Calculated properties

Task: estimate the HSE06 on r2SCAN geometries result for an In atom (neighbours O at 2.10, 2.12, 2.13, 2.14 and 2.30 Å; H at 2.18 Å; nearest metal Zn at 2.85 Å; 2.18 Å from the defect) at an O vacancy holding two H (charge +1; as H2; the missing O was bonded to 2 In, 1 Ga and 1 Zn; nearest metals Zn at 2.2 Å, Ga at 2.3 Å, In at 2.6 Å, In at 2.6 Å and Ga at 3.2 Å) in a-InGaZnO4 at a low density of 4.75 g/cm³ (remark: not checked against measurements; a learned potential made the glass; this method's Ga and In couplings were 30 to 70% too small in two measured radicals; the isotropic part lacks core polarization; this form is never the stable one in HSE06).
Answer: isotropic ¹¹⁵In hyperfine coupling 441 MHz, principal ¹¹⁵In hyperfine value (smallest in size) 417 MHz, principal ¹¹⁵In hyperfine value (middle in size) 419 MHz and principal ¹¹⁵In hyperfine value (largest in size) 488 MHz